First-principles data

Calculations on CS₂ [Cmce, no. 64] (-2.4% biaxial strain parallel to (001)) with rVV10 yield a median optical excitation energy of 3.859 eV.

With r2SCAN, we obtain for Cu₂CdSiS₄ [Pmn2₁, no. 31] (pressure: 2.5 GPa) a median optical excitation energy of 5.912 eV.